formula; symmetry; system; functional; remark; result; experimental value
tetragonal perovskite lead titanate; -; -; GGA-PBEsol; -; "calculated widest DOS gap near the Fermi level EF 1.648 eV; calculated energy separation between the highest filled and lowest empty states 1.648 eV"; -
K3SbSe4; R3c; As substituting for Sb, 1 in 4; RPBE+D3; -; "calculated widest DOS gap near the Fermi level EF 1.581 eV; calculated energy separation between the highest filled and lowest empty states 1.415 eV"; -
trigonal Si6CN7; No. 147; far configuration; B3LYP; doubtful: a missing or small moment may come from starting with too little spin, or none; "calculated widest DOS gap near the Fermi level EF 3.870 eV; calculated energy separation between the highest filled and lowest empty states 0.000 eV; total spin moment per cell 0.000 Bohr magnetons; largest local magnetic moment (spin contribution) 0.000 Bohr magnetons"; -
monoclinic LuScSi2O7; No. 5; substitutional chlorine on the oxygen site (site 3 of 4), 1 out of 21; GGA-PBEsol; -; "calculated widest DOS gap near the Fermi level EF 3.879 eV; calculated energy separation between the highest filled and lowest empty states 0.367 eV"; -
matlockite-type BaFCl; P4/nmm; Te substituting for Cl, 1 in 8; HSEsol; -; "calculated widest DOS gap near the Fermi level EF 3.477 eV; calculated energy separation between the highest filled and lowest empty states 1.280 eV; total spin moment per cell 1 Bohr magnetons; largest local magnetic moment (spin contribution) 0.468 Bohr magnetons"; -
omeiite (OsAs2); Pnnm; Sb substituting for As, 1 in 16; HSE06@PBE; -; "calculated widest DOS gap near the Fermi level EF 1.126 eV; calculated energy separation between the highest filled and lowest empty states 1.126 eV"; undoped OsAs2 (Pnnm): optical gap 0.9 eV (298 K, approximate, diffuse reflectance)
Zr3N4; I-43d; neutral Zr vacancy, 28-atom cell; GGA-PBE; -; "calculated widest DOS gap near the Fermi level EF 1.631 eV; calculated energy separation between the highest filled and lowest empty states 0.000 eV"; "undoped Zr3N4 (cubic Th3P4 type, I-43d): band gap 1.6 eV (direct; spectroscopy combined with theory, soft X-ray spectroscopy)"
monoclinic Sr2HfSnO6; No. 12; neutral oxygen monovacancy (4-fold site), 30-atom supercell; r²SCAN; -; "calculated widest DOS gap near the Fermi level EF 3.037 eV; calculated energy separation between the highest filled and lowest empty states 3.037 eV"; -
monoclinic SnSi5C6; No. 8; neutral silicon monovacancy (site 1 of 5), 36-atom supercell; LAK; -; "calculated widest DOS gap near the Fermi level EF 0.914 eV; calculated energy separation between the highest filled and lowest empty states 0.100 eV"; -
orthorhombic zinc sulfide; No. 36; substitutional arsenic on the sulfur site, doped with 12.5% arsenic and biaxially strained by -1% in the (10-10) plane; PBE+D3; -; "calculated widest DOS gap near the Fermi level EF 1.437 eV; calculated energy separation between the highest filled and lowest empty states 0.000 eV"; undoped ZnS (zincblende, F-43m): band gap 3.54 eV (300 K, direct)
K2NaAlF6; Fm-3m; Pb substituting for Na, 1 in 4; r²SCAN; -; "calculated widest DOS gap near the Fermi level EF 6.356 eV; calculated energy separation between the highest filled and lowest empty states 0.000 eV"; -
InAl4P5; Cm; -; HSE; -; "calculated widest DOS gap near the Fermi level EF 1.836 eV; calculated energy separation between the highest filled and lowest empty states 1.836 eV"; -